DFT results

With DFT-PBEsol, we obtain for GaAlN2 (P3m1) (P3m1 order with 17% unlike pairs) an energy relative to the P3m1 order with 33% unlike pairs of -1.078 meV/atom.